Simulation summary

formula	symmetry	theory	remark	lowest optical-branch frequency at the BZ center (negative for an imaginary mode) [cm⁻¹]
Cd$_2$GeP$_4$Sn	I$\bar{4}$	PET-MAD-S 1.6 (machine-learned potential)	-	62.49
Cr-Co-Ga compound CrCo$_5$Ga$_4$	P4/mmm	PET-OMat-S (machine-learned potential)	-	76.70
VRuO$_3$ (vanadium ruthenium oxide)	P$\bar{1}$	PBEsol	-	197.6
Mn-Fe-Co-Ni compound Mn$_3$Fe$_4$Co$_2$Ni	Pmmm	PBEsol	doubtful	76.75
Nb-W compound Nb$_4$W$_3$	Cm	PET-OMAD-S (machine-learned potential)	-	101.8
Ti5Ni7	P-3m1	MEAM (force field)	-	88.94
La-Ag-Ga compound La$_3$Ag$_2$Ga$_4$	C2/m	PET-OMat-S (machine-learned potential)	-	46.28
RbLiHgF$_6$ (rubidium lithium mercury fluoride)	P312	PBEsol	-	-105.2
Sr-La compound SrLa$_2$	P$\bar{3}$m1	PBEsol	-	37.78
Y-Pt-Al compound Y$_2$PtAl	P4/mmm	PBEsol	-	79.30
Cs2AgAuCl2Br4	I4/mmm	PBEsol	-	20.76
Rh-Pt-Cu compound RhPtCu$_4$	P4/mmm	PET-OMat-S (machine-learned potential)	-	74.68